{"compound": "OH-terminated α-cristobalite SiO₂(101) with 4.9 single Si-OH groups per nm²", "system": "band of the Si-O stretch of OH bonded to Si (mixed with the motion of the slab's own bonds; the higher in wavenumber of 2 such; 2 modes per cell) at the reacting site after the step O-Ru(C5H5)* + HCOOH → O-Ru(O2CH)* + CpH (earlier: RuCp2 binds at O-H and loses Cp as CpH), simulation cell of 1.6 nm²", "method": "rev-vdW-DF2", "remark": "such values missed their lab check in r2SCAN+rVV10; the product may have lower forms", "ω_harm (intensity-weighted mean) [cm-1]": 951}
{"compound": "4H-SiC", "space_group": "No. 186", "system": "magnesium-for-silicon substitution next to a vanadium-for-silicon substitution, 4H polytype, charge +1, Cs symmetry, local vibrational mode: the 2nd highest of 4, mostly of atoms other than the defect's Mg, in a phonon gap", "method": "PBEsol at r2SCAN's lattice", "remark": "its lab check passed, but had no case like this", "harmonic vibrational frequency [cm-1]": 647}
{"compound": "bare (0001)-oriented Ru", "system": "band of the bend of CH bonded to two C and Ru (mixed with the C-C stretch of CH bonded to two C and Ru; the highest in wavenumber of 6 such; 2 modes per cell) at the reacting site after the step RuCp2 → C10H9Ru* + H* (RuCp2 dissociates at a C-H bond of a ring), simulation cell of 1.0 nm²", "method": "DFT (PBEsol)", "remark": "such values missed their lab check in r2SCAN+rVV10; the product may have lower forms", "ω_harm (intensity-weighted mean) [cm-1]": 1394}
{"compound": "silicon (100)-(2×1) surface with one NH₂ group and one hydrogen atom per dimer and the groups lined up on one side of the row", "system": "band of the Hf-Cl stretch of Cl bonded to Hf (the lower in wavenumber of 2 such; one mode per cell) at the reacting site after the step N-H* + HfCl4 → N-HfCl3* + HCl, simulation cell of 1.2 nm²", "method": "rev-vdW-DF2", "remark": "the product may have lower forms; less sure, as it couples to atoms that were held", "harmonic frequency [cm-1]": 298}
{"compound": "bare Mo(110)", "system": "band of the rock of CH3 bonded to Mo and Si (the 2nd highest in wavenumber of 3 such; 2 modes per cell) at the reacting site after the step SiHMe3 → SiMe3* + H*, 1.1 nm² cell", "method": "DFT (PBEsol)", "remark": "such values missed their lab check in r2SCAN+rVV10; the product may have lower forms", "ω_harm (intensity-weighted mean) [cm-1]": 726}
{"compound": "AlN", "system": "yttrium-for-aluminum substitution next to interstitial nitrogen, charge -1, Cs symmetry, local vibrational mode: the highest of 2", "method": "r2SCAN meta-GGA", "harmonic vibrational frequency [cm-1]": 1142, "localised-mode wavenumber in the harmonic approximation for ¹⁵N rather than ¹⁴N on the defect's N site [cm-1]": 1126, "harmonic LVM frequency (¹⁵N instead of ¹⁴N on one atom 1.49 Å away from the defect nitrogen) [cm-1]": 1126}
{"compound": "sapphire (Al₂O₃)", "system": "carbon-for-aluminum substitution next to an aluminum vacancy, charge +3, C3 symmetry, local vibrational mode: the highest of 2, 2-fold degenerate", "method": "r2SCAN meta-GGA", "remark": "its lab check passed, but had no case like this; the ground state's spin is unsure", "harmonic vibrational frequency [cm-1]": 1466, "harmonic frequency from the reduced set of displacements used to compare functionals [cm-1]": 1468, "harmonic vibrational wavenumber after ¹²C → ¹³C isotopic substitution of the defect's C [cm-1]": 1423}
{"compound": "bare (111)-oriented Ir", "system": "band of the W-Cl stretch of Cl bonded to W (one mode per cell) at the reacting site after the step WCl5 → WCl4* + Cl*, simulation cell of 1.0 nm²", "method": "r2SCAN+rVV10", "remark": "such values missed their lab check in r2SCAN+rVV10; the product may have lower forms", "harmonic frequency [cm-1]": 371}
{"compound": "hydroxylated monoclinic HfO2(-111), with 2.3 terminal OH and 2.3 bridging OH per nm²", "system": "band of the skeletal bend at Hf bonded to five O (mixed with the Hf-O stretch of O bonded to C and two Hf; 2 modes per cell) at the reacting site after the step O-H* + Hf(OMe)4 → O-Hf(OMe)3* + MeOH, 1.3 nm² cell", "method": "r2SCAN+rVV10", "remark": "such values missed their lab check in r2SCAN+rVV10; the product may have lower forms; less sure, as it couples to atoms that were held", "ω_harm (intensity-weighted mean) [cm-1]": 342, "vibrational wavenumber in the harmonic approximation with hydrogen exchanged for deuterium [cm-1]": 328}
{"compound": "H-covered GaN(0001)", "system": "band of the Ga-H stretch of GaH bonded to three N (2 modes per cell) at the reacting site before the step H* + H* → H2(g) (at two neighbouring top atoms (Ga-H and Ga-H); with H on three top atoms in four), simulation cell of 1.0 nm²", "method": "rev-vdW-DF2", "ω_harm (intensity-weighted mean) [cm-1]": 1932}
{"compound": "amorphous InGaZnO4 with 6.9 OH per nm²", "system": "band of the Al-O stretch of OH bonded to Al and Zn (mixed with the Al-O stretch of OH bonded to Al and In; one mode per cell) at the reacting site after the step O-AlCl2* + H2O → O-AlCl(OH)* + HCl (earlier: AlCl3 monomer binds at O-H and loses Cl as HCl), 1.2 nm² cell", "method": "DFT (PBEsol)", "remark": "such values missed their lab check in r2SCAN+rVV10; one small patch, and a learned potential made the glass; the product may have lower forms", "harmonic frequency [cm-1]": 661}
{"compound": "otherwise Cl-covered Ge(001)-2×1", "system": "gain peak (mostly the antisymmetric Si-H stretch of SiH3 bonded to Ge) in the infrared difference spectrum (after less before, reacting groups only, field normal to the surface, 20 cm-1 line width) of the step SiH4(g) → SiH3* + H* (at the two atoms of one dimer (bare Ge and bare Ge)), 2.6 nm² cell", "method": "r2SCAN+rVV10", "remark": "the product may have lower forms", "harmonic frequency [cm-1]": 2263}